Computed values

| crystal | symmetry | case | method | remark | work function Φ [eV] |
|---|---|---|---|---|---|
| WMoTe3S | - | sheet | optB88-vdW | doubtful | 5.17 |
| marcasite FeTe2 | Pnnm | (010) surface, 9.2 Å film | GGA-PBE | doubtful | 4.70 |